Computed values

crystal	space group	system	functional	mean transverse strain [%]
PbZnSSe	P3m1	-3% uniaxial strain along [0001]	rev-vdW-DF2	0.077
Ni2Cu2N	P4/mmm, #123	[110] axis strained uniaxially by +0.8%	PBEsol	-0.285
Co6PtNi	P-6m2	+1% uniaxial strain along [11-20]	PBEsol	-0.286
Mg3H4O5	P-3m1	-1% uniaxial strain along [1-100]	r2SCAN+D3(BJ)	0.201
BaCaTi2O6	P4/mmm, #123	[001] axis strained uniaxially by +1%	PBEsol	-0.240
delta1-molybdenum mononitride	-	[1-100] axis strained uniaxially by +2%	PBEsol	-0.434
HfTiMo2CN3	P3m1, #156	[1-100] axis strained uniaxially by +3.6%	PBE	-0.911
γ-molybdenum monocarbide	P-6m2, #187	[0001] axis strained uniaxially by -0.5%	PBE	0.101
Sc5Al2N7	R-3m	+2% uniaxial strain along [0001]	PBE	-0.298
Sc2InGaO6	R3	-2.4% uniaxial strain along [11-20]	PBEsol	0.877
TaMoSTe3	P3m1, #156	[1-100] axis strained uniaxially by -1.2%	rev-vdW-DF2	0.189
Sc2InN3	P4/mmm	+4.5% uniaxial strain along [001]	PBEsol	-0.978